Computed values

Pt2S2Se4Ta in Cm / rVV10 / density of states within about 0.2 eV of the Fermi energy: 0.437 states/eV per atom
PdTe2 in Pnma, neutral C interstitial, 24-atom cell / optB86b-vdW / density of states within about 0.4 eV of the Fermi energy: 0.445 states/eV per atom
Co5Mo in P-62m / vdW-DF2 / magnetization M: 0.60 μB/atom
Al9Cu2Pt4 in P-1, Cu-site Mn, 1 in 4 / DFT (r2SCAN) / a: 4.189 Å / unit-cell parameter b: 6.620 Å / cell length c: 8.847 Å / avg. dopant–NN distance (11 neighbors): 2.574 Å / relative change in volume per atom: -0.234 %